{"formula": "Si: the Si(001) surface with 1 As, 1 P and 4 H added, structure afcd83", "xc": "PBEsol", "energy change from the start [eV]": -0.66}